## WTaRuNi (Pmmm, orthorhombic), using the WMoRuNi cell parameters
optPBE-vdW results
net moment: 0.0 μB per atom

## ZrCr5Ga2 (P-4m2)
DFT (r2SCAN) results
remark: without LO-TO splitting
top optical phonon: 334 cm⁻¹

## PtPd6Au (Fm-3m)
DFT (PBEsol) results
resistivity at 300 K: 9 μΩ cm

## FeSi2 (I4/mcm)
hybrid DFT (HSE06) results
remark: not the ground state
density of states within about 0.2 eV of the Fermi level: 0.201 states/eV per atom
spin polarisation near the Fermi level: -2.18 %
largest spin moment on one atom: 1.776 μB

## Ga2Sc2BN5 (Imm2, orthorhombic)
TASK results
hole mass (harmonic mean over directions): 0.969 m_e

## Zr3NiAgCuAl3 (P-6, hexagonal)
DFT (PBEsol) results
density of states within about 0.2 eV of the Fermi level: 0.542 states/eV per atom
shear modulus (Hill average): 65.82 GPa
Young's modulus (Hill average): 169.7 GPa
elastic constant C11: 206.6 GPa
elastic constant C12: 86.20 GPa
elastic constant C13: 111.1 GPa

## WIrCu (P4/nmm, tetragonal), using the RuIrCu cell parameters
DFT (PBEsol) results
resistivity from phonons at 300 K (in the basal plane): 9.218 μΩ cm
resistivity from phonons at 300 K (along c): 22.93 μΩ cm
electron-phonon coupling constant λ: 0.363
electrons' mean free path at 300 K: 6.908 nm

## Mg2Si2GeO8 (C2, monoclinic)
MACE-MPA-0+D3(BJ) (machine-learned potential) results
shear modulus (Hill average): 68.95 GPa
Young's modulus (Hill average): 182.9 GPa
Poisson's ratio (Hill average): 0.326
longitudinal speed of sound in a polycrystal: 8.066 km/s
transverse speed of sound in a polycrystal: 4.097 km/s
elastic Debye temperature: 645.6 K

## HfTeS4 (C2/m, monoclinic)
GLLB-SC results
hole mass (harmonic mean over directions): 0.365 m_e

## Rb2AgNbO4 (I-42m, tetragonal), using the Rb2KNbO4 cell parameters
sX-LDA results
computed smallest direct gap: 3.536 eV

## Ir3Cu (R-3m)
MVS results
density of states within about 0.2 eV of the Fermi level: 0.693 states/eV per atom
mean Fermi velocity: 6.130 10⁵ m/s

## RhScAl2S6 (R-3, rhombohedral)
DFT (PBEsol) results
bulk modulus: 81 GPa